| Crystal | Symmetry | Case | Method | Remark | Result |
|---|---|---|---|---|---|
| CuAg2C3N3S3 | No. 8 | - | DFT-PBEsol | - | frequency of the lowest Γ-point optical mode (negative values denote imaginary frequencies) 39.71 1/cm; orientationally averaged electronic relative permittivity ε_r,∞ 4.196; direction-averaged n(0) 2.048 |
| TaTiMn | No. 74 | - | HSE12 | doubtful: it relaxed to a cell whose proportions differ from the given one's by over 8% | average volume per atom 14.9 Å3/atom |
| ordered Ge0.25Si0.75 | No. 63 | -1.5% (001) biaxial strain | DFT-PBEsol | - | average volume per atom 20.2 Å3/atom |
| Si4Se5SO2 | No. 5 | - | DFT-PBEsol | - | formation energy -0.96 eV/atom |